## orthorhombic Ni$_{3}$Fe$_{2}$Mn(010) surface (Amm2, no. 38), t$_{film}$ = 3.4 Å
DFT (PBEsol) results
D(E) averaged from about 0.2 eV below to about 0.2 eV above E$_{F}$: 1.041 states/eV per atom
spin polarization around the Fermi energy: -63.55 %
max. atomic spin moment m$_{s}$: 3.829 Bohr magnetons

## orthorhombic BaSbO$_{2}$Cl(100) surface (Cmcm, no. 63), t$_{film}$ = 8.7 Å
HSE06 hybrid DFT results
specific surface energy: 0.7 J/m²